Simulation summary

Formula & Space group & Case & Theory & Remark & Highest Γ-point phonon frequency [cm-1] \\
\hline
tetragonal TaCoCuAl & P4mm & - & DFT (PBE) & without LO-TO splitting & 311 \\
cubic AsTe & Fm$\bar{3}$m & uniaxially strained by +2.4% along [111] & PBE+D3 & without LO-TO splitting & 141 \\